At the HSE06 level, an O atom (bonded to 2 Si at 1.62 Å with an angle of 135°; 2.0 Å from the defect's centre; 3.0 Å into the amorphous SiO2 from the interface) at a Si dangling bond (backed by three O) with added F (charge 0; 3.9 Å into the amorphous SiO2 from the interface) in a stack of model 3 of the SiO2/Si(001) interface (remark: one small model of the interface) shows a q_IAO(O) in the ground state of -0.92 e. At the HSE06 level, an O atom (bonded to 2 Si at 1.60 to 1.64 Å with an angle of 152°; 3.3 Å from the defect's centre; 1.0 Å into the amorphous SiO2 from the Si/SiO2 interface at the channel's upper face) at a Si dangling bond (backed by three Si) (charge 0; spin moment 1 μB; 0.7 Å into the Si from the Si/SiO2 interface at the channel's upper face) in a stack of Al-doped HfO2/SiO2 on Si(001) (remark: one small model of the interface) shows a q_IAO(O) in the ground state of -0.90 e.